Calculated properties

ordered FeTe0.25Se0.75 in No. 38 | r2SCAN+rVV10 | electron mass within layers: 2.4 m_e | electron density of states mass: 5.4 m_e | effective density of conduction states at 300 K: 3.2e+20 per cm³ | distance to the next conduction band of its spin: 0.01 eV | hole mass: 1.7 m_e | hole mass within layers: 1.2 m_e
SnNSe in No. 14 | r2SCAN+rVV10 | electron mass within layers: 0.14 m_e | electron density of states mass: 1.1 m_e | effective density of conduction states at 300 K: 2.8e+19 per cm³ | distance to the next conduction band: 0.38 eV | hole mass: 0.19 m_e | hole mass within layers: 0.13 m_e